Calculated properties

Crystal	Space group	Case	Theory	Electron affinity [eV]	experiment
zinc-blende aluminum monophosphide	-	(110) surface plane, 11.6 Å slab	r²SCAN	4.35	-
GaSe	P-6m2	sheet, 2 layers	HSE06@PBE	3.59	GaSe (phase not stated): electron affinity 3.35 eV
α-quartz silicon(IV) oxide	P3_121	(0001) surface plane, 5.5 Å slab	GGA-PBEsol	4.83	SiO2 (amorphous): electron affinity 0.9 eV (298 K)
ordered In0.25Al0.75As	Cm	(010) surface plane, 10.2 Å slab	PBEsol+D3(BJ)	4.49	-